Computed values

formula & space group & theory & result \\
\hline
tetragonal Au$_{2}$AgGa intermetallic & P-4m2 & r²SCAN & density ρ 13.28 g/cc; E$_{hull}$ (compound itself excluded from the hull) 34 meV atom⁻¹; atomization energy per atom 3.25 eV per atom; density of states at the Fermi level 0.26 per eV per atom \\
trigonal Y$_{2}$PtSe$_{5}$ (yttrium platinum selenide) & P-3 & r²SCAN+rVV10 & enthalpy of formation -1.46 eV per atom \\
tetragonal BaMgPb intermetallic & P4/nmm & r²SCAN & shear modulus 21 GPa; Young's modulus (Y) 51 GPa \\
triclinic Ag2 Mn1 S1 Se3 & P1 & r²SCAN+rVV10 & calculated bandgap 0.00 eV \\